* WOF$_4$/W(110) adsorption system: rev-vdW-DF2 shortest W(adsorbate)–W(surface) bond length 2.72 Å, closest F(ads)–W(surf) contact 2.07 Å, closest O(ads)–W(surf) contact 2.04 Å, d$_{max}$(W-F) within the adsorbate 2.19 Å, d_W–O of the adsorbed species 1.82 Å